First-principles data

r2SCAN predicts that rhombohedral InZnAsSe (#160) has a hole mass (harmonic mean over directions) of 0.132 m_e.
HSE06 predicts that BaCo3Pb2 (P6/mmm) (remark: doubtful: the cell isn't fully relaxed) has a longitudinal speed of sound in a polycrystal of 2.964 km/s, a transverse speed of sound in a polycrystal of 1.304 km/s and an elastic Debye temperature of 152.7 K.